Calculated properties

the reaction Sc(Me-amd)* → Sc* + Me-amd* on Al/Sc-terminated Al3Sc(111) (Me-amd: N,N'-dimethylacetamidinate) was studied in r²SCAN+rVV10//rev-vdW-DF2 (remark: the same calculation in rev-vdW-DF2 missed its lab check), where its activation barrier relative to the adsorbed reactant equals 2.05 eV.